Simulation summary

r2SCAN on r2SCAN+rVV10 geometries run on clean (100) surface of silicon with p(2×2) ordering of buckled dimers, surface Si atom (bonded to 3 Si, and to C of the adsorbate; 0.5 Å below the adsorbate-free surface's top heavy atom) beside intact adsorbed CO, coverage 0.85 per nm² finished: ground-state partial charge on Si from Bader analysis = 0.18 e, Q_Bader of Si (final state, incl. core-hole charge) = -0.38 e
r2SCAN on r2SCAN+rVV10 geometries run on adsorbate-free CoSi2(111) cut to expose an intact Si-Co-Si sandwich layer, surface Si atom (bonded to 3 Co and 2 Si, and to N of the adsorbate; 0.1 Å above the adsorbate-free surface's top heavy atom; one of 2 alike) beside intact adsorbed Zr(NEtMe)4, coverage 0.91 per nm² finished: ground-state partial charge on Si from Bader analysis = 0.91 e, Q_Bader of Si (final state, incl. core-hole charge) = 0.06 e
r2SCAN run on α-quartz SiO2 (space group P3221), P on Si's site next to interstitial O, charge -1, atom: Si with 5 O at 1.67 to 1.84 Å and 1 P at 2.61 Å, 1.8 Å from the defect finished: ground-state q_Bader(Si) = 3.22 e, Bader charge difference Δq of Si (defective minus pristine crystal) = -0.01 e
r2SCAN run on WC (space group P-6m2), Si migration by the vacancy mechanism, on W's site, paired with a vacancy of W finished: Bader charge on Si at the saddle point = 1.94 e, transition-state silicon magnetic moment = 0.0 Bohr magnetons, relaxation volume ΔV_rel at the transition state = 0.0 Å³, closest Si-C contact in the saddle-point configuration = 2.07 Å, closest Si-W contact in the saddle-point configuration = 2.57 Å
r2SCAN on r2SCAN+rVV10 geometries run on clean NiSi(010) (Pnma setting, b the shortest axis), surface Si atom (bonded to 4 Ni and Si, and to Mo of the adsorbate; level with the adsorbate-free surface's top heavy atom) beside reacted Mo(CO)6 (split into C5MoO5 (on Ni and Si) and CO (on Ni)), coverage 0.89 per nm² (remark: the thin slab distorts; the surface is metastable, as it has a lower form; other products may be lower) finished: ground-state partial charge on Si from Bader analysis = 0.30 e, Q_Bader of Si (final state, incl. core-hole charge) = -0.50 e
r2SCAN run on 4H-SiC, substitutional Ga on the Si site (Ga_Si), 4H polytype, charge -1, on the Si site with 4 C at 1.89 to 1.90 Å, atom: Si with 4 C at 1.84 to 1.90 Å, 3.1 Å from the defect finished: ground-state q_Bader(Si) = 2.77 e, Bader charge difference Δq of Si (defective minus pristine crystal) = 0.01 e
r2SCAN run on Ta2C (space group P-3m1, No. 164), substitutional Si on the Ta site (Si_Ta) finished: net Bader charge of silicon = -0.19 e, atomic magnetic moment of silicon = 0.0 Bohr magnetons, relaxation volume ΔV_rel = -3.5 Å³, shortest silicon-carbon distance = 2.44 Å, shortest silicon-tantalum distance = 2.74 Å
r2SCAN run on ZrN (space group Fm-3m, No. 225), substitutional Si on the N site (Si_N) finished: net Bader charge of silicon = -1.73 e, atomic magnetic moment of silicon = 0.0 Bohr magnetons, relaxation volume ΔV_rel = 14.1 Å³, shortest silicon-zirconium distance = 2.43 Å
r2SCAN on r2SCAN+rVV10 geometries run on clean α-Al2O3(0001) surface, Si atom (in H5Si2; bonded to 2 H and Si, and to O of the surface) of reacted Si2H6 (split into H5Si2 (on O) and H (on Al)), coverage 0.73 per nm² (remark: other products may be lower) finished: ground-state partial charge on Si from Bader analysis = 2.17 e, Q_Bader of Si (final state, incl. core-hole charge) = 1.29 e, change in adsorbate Bader electron population from the ground state to the core-hole state (overestimates electron transfer) = 0.44
r2SCAN on r2SCAN+rVV10 geometries run on bare Ru(0001) slab, Si atom (in Cl2Si; bonded to 2 Cl, and to 3 Ru of the surface) of reacted SiH2Cl2 (split into Cl2Si (on Ru) and 2 × H (on Ru)), coverage 0.99 per nm² (remark: other products may be lower) finished: ground-state partial charge on Si from Bader analysis = 1.67 e, Q_Bader of Si (final state, incl. core-hole charge) = 0.76 e, change in adsorbate Bader electron population from the ground state to the core-hole state (overestimates electron transfer) = 1.48
r2SCAN on r2SCAN+rVV10 geometries run on Mo(110), with half a layer of O in threefold hollows (2×1), Si atom (in C2H8NSi; bonded to 2 H and N, and to O of the surface) of reacted SiH3(NMe2) (split into C2H8NSi (on Mo and O) and H (on Mo)), coverage 0.89 per nm² (remark: other products may be lower) finished: ground-state partial charge on Si from Bader analysis = 2.87 e, Q_Bader of Si (final state, incl. core-hole charge) = 2.39 e, change in adsorbate Bader electron population from the ground state to the core-hole state (overestimates electron transfer) = 0.56
r2SCAN run on baddeleyite (ZrO2), substitutional Si on the Zr site neighboring a F interstitial defect (Si_Zr–F_i), charge -1, atom: Si with 1 F at 1.54 Å, 3 O at 1.60 to 1.63 Å and 1 Zr at 2.83 Å, part of the defect finished: ground-state q_Bader(Si) = 3.21 e